DFT results

Formula, Case, Functional, Remark, Harmonic wavenumber [cm-1], Harmonic wavenumber with D in place of H [cm-1]
(101) surface of α-cristobalite SiO2 with 4.9 Q³ silanols/nm², "band of the O-H stretch of weakly hydrogen-bonded OH bonded to Si (the 2nd highest in wavenumber of 3 such; one mode per cell) at the reacting site after the step Zr-O-H* + HfCl4 → Zr-O-HfCl3* + HCl (earlier: ZrCl4 binds at O-H and loses Cl as HCl, then H2O replaces the grafted group's Cl with OH, releasing HCl (three times)), supercell cross-section 1.6 nm²", r2SCAN+rVV10, such values missed their lab check in r2SCAN+rVV10; the product may have lower forms, 3694, 2690